First-principles data

Within r2SCAN, MnPd4 [#87] is found to have a highest magnetic moment on any atom of 4.22 μ_B, a saturation magnetisation μ_0M_s of 0.00 T, a magnitude of the spin polarization at the Fermi level of 0.00 % and an energetic preference for ferromagnetism over the lowest-lying alternative ordering of -38 meV per magnetic atom.
Within r2SCAN, the (10-17) HoSc2Fe9 surface [#166] is found to have an E_surf of 2.1 J m-2.
Within HSE06, Bi4As2Se3 [#164] is found to have a calculated E_g^dir of 0.62 eV.
Within r2SCAN+rVV10, TiMoTc [Cmcm] is found to have an average volume per atom of 15 Å³/atom.
the (211) Ti6PdGe surface [#200] was studied in r2SCAN, where its r2SCAN E_ads(N2, molecular) equals -4.13 eV.
Within r2SCAN, YCo2Si2 [I4/mmm] is found to have an E_f of -0.8 eV atom⁻¹.
Within r2SCAN, AgZn2BO4 [#82] is found to have a magnetic moment of 0.0 Bohr magnetons per atom.
the (101) CeMgSn surface [#62] was studied in PBEsol, where its work function Φ equals 3.0 eV.